Calculated properties

Calculations on AgAlAsCl<sub>7</sub> (P6<sub>3</sub>mc, #186) with PET-MAD, harmonic (on a structure that the potential relaxed and DFT didn't) yield a frequency of the softest zone-centre optic mode with a machine-learning interatomic potential (negative when imaginary) of -34 cm⁻¹, a ML-potential frequency of the top Gamma-point phonon excluding the LO shift of 550 cm⁻¹, a phonon ω<sub>min</sub> over cell-doubling q (ML potential, < 0 if imaginary) of -33 cm⁻¹, a wavenumber of the largest imaginary mode from a machine-learned force field (written as negative, 0 if absent) of -34 cm⁻¹ and a maximum phonon frequency (machine-learning potential) of 550 cm⁻¹. With a learned potential, harmonic, on a structure that the potential relaxed and DFT didn't, we obtain for ScZr7Co16In8 (Fm-3m) a frequency of the softest zone-centre optic mode with a machine-learning interatomic potential (negative when imaginary) of 110 cm⁻¹, a ML-potential frequency of the top Gamma-point phonon excluding the LO shift of 253 cm⁻¹, a phonon ω<sub>min</sub> over cell-doubling q (ML potential, < 0 if imaginary) of 61 cm⁻¹, a wavenumber of the largest imaginary mode from a machine-learned force field (written as negative, 0 if absent) of 0 cm⁻¹, a maximum phonon frequency (machine-learning potential) of 255 cm⁻¹ and a MLIP-predicted mean phonon wavenumber of 173 cm⁻¹.